Simulation summary

* LaNi<sub>4</sub>Sn<sub>2</sub> (space group I4/mcm, no. 140): DFT (r2SCAN) reflectance (450 nm) 48 %, reflectance (550 nm) 45 %, reflectance (633 nm) 49 %, reflectance (650 nm) 50 %
* Ge3As4 (space group P-43m): DFT (r2SCAN) distance to the next valence band 0.00 eV
* CaLa<sub>2</sub>TiO<sub>6</sub> (space group R-3, no. 148): DFT (r2SCAN) quadrupole coupling size (La) 87.3 MHz, highest NQR line (La) 18.7 MHz, field gradient Vzz (Ti) 0.127 ×10²¹ V/m², field gradient's asymmetry (Ti) 0.00, quadrupole coupling size (Ti) 0.759 MHz, highest NQR line (Ti) 0.163 MHz
* TiNiIrZn (space group F-43m, no. 216): DFT (r2SCAN) formation energy -0.59 eV/atom
* Rb<sub>4</sub>Bi<sub>3</sub>SbSe<sub>8</sub> (space group R-3m, no. 166): r2SCAN+rVV10 calculated band gap 1.05 eV
* Sr<sub>2</sub>VMoO<sub>6</sub> (space group Cmme, no. 67): r2SCAN+U shifted to the HSE06 gap onset of direct absorption at 10 per μm 1.12 eV, efficiency of an ideal solar cell 0.5 μm thick by direct absorption 18.9 %
* In<sub>4</sub>Sn (space group C2/m, no. 12): DFT (r2SCAN) permittivity at 633 nm (ε1) -39, permittivity at 633 nm (ε2) 22
* Lu<sub>6</sub>Ge<sub>4</sub>O<sub>17</sub> (space group P2/c, no. 13): hybrid DFT (HSE06) calculated band gap 5.38 eV